First-principles data

half-Heusler TaRuSb (element: Sb) was studied in PBEsol, harmonic, where its 1D u$_{rms}$ (Sb, 298 K, PBEsol) equals 0.062 Å.
half-Heusler LiZnSb (element: Sb) was studied in PBEsol, harmonic, where its 1D u$_{rms}$ (Sb, 298 K, PBEsol) equals 0.094 Å.